Simulation summary

compound & symmetry & system & theory & remark & NQCC of ¹¹⁵In [MHz] & N↑ − N↓ in the atom's Voronoi cell [electrons] \\
\hline
cubic indium(III) oxide & - & vacancy on the In sublattice, charge 0, spin 1/2, on the In site with 6 O at a mean 2.19 Å, about C2 symmetry, nucleus: In with 6 O at 2.13 to 2.47 Å, 2.47 Å from the atom with the most spin, mean of 2 alike & PBEsol on HSE06 geometries & - & 200 & -0.001 \\
InGaZnO4 & P2/m & interstitial O, Ga and Zn ordered in rows, charge +1, spin 1/2, about Cs symmetry, nucleus: In with 6 O at 2.16 to 2.24 Å, 4.64 Å from the atom with the most spin & DD-PBE0 on HSE06 geometries & the state is in doubt & 189 & -0.001 \\